Computed values

When CSiTiV [Pmm2, No. 25] is calculated with HSE, the formation energy from the elements is -0.34 eV/atom.
We ran rVV10 on HfSe₃Te₃Zr₂ [Cm, No. 8] and found that its formation energy from the elements is -1.05 eV/atom.
When Cu₅Sr [F4̄3m, No. 216] is calculated with r2SCAN+SOC, the formation energy from the elements is 0.09 eV/atom.
We ran HSE on In₂LaO₆Y [Pmn2₁, No. 31] and found that its formation energy from the elements is -2.61 eV/atom.
When NbCo3Si4 [R3] is calculated with RPA@r2SCAN, the formation energy from the elements is -0.23 eV/atom.
We ran DFT-LDA on ZnV2N4 [Fd-3m] and found that its formation energy from the elements is -1.03 eV/atom.
Measurements on Re3Si (phase not stated) find a formation enthalpy of -12.6 kcal/mol (298 K). When Re₃Si [Pm3̄n, No. 223] is calculated with TM, the formation energy from the elements is 0.16 eV/atom.
When MoPd [Pmma, No. 51] is calculated with DFT-LDA, the formation energy from the elements is -0.07 eV/atom.